First-principles data

SnVSbO6 (P-31c)
functional: r2SCAN+U
shear modulus: 102 GPa
tensile modulus: 262 GPa
Poisson coefficient: 0.29
ρ: 6.38 g/cm³
incompressibility K: 203 GPa
universal elastic anisotropy index: 0.29